DFT results

When tetragonal Mo2B (I4/mcm) (+1% uniaxial strain along [001], other dimensions held) is calculated with PET-OMAD-S (machine-learned potential), the energy relative to the unstrained cell is 1.519 meV/atom and the uniaxial stress, positive in tension is 4.059 GPa.
When D022 Al3Nb ([100], [001] shear strain component = +0.75%) is calculated with SevenNet-0 (machine-learned potential), the energy relative to the unstrained cell is 0.070 meV/atom and the shear stress is 0.184 GPa.
We ran PET-OMat-S+D3(BJ) (machine-learned potential) on Bi2Sb4SeTe8 (P3m1) ([1-100], [11-20] shear strain component = +2.25%) and found that its energy relative to the unstrained cell is 1.001 meV/atom and its shear stress is 0.463 GPa.
When cubic VSrO3 (Pm-3m) ([110], [001] shear strain component = +2.25%) is calculated with MACE-MPA-0 (machine-learned potential), the energy relative to the unstrained cell is 1.645 meV/atom and the shear stress is 1.943 GPa.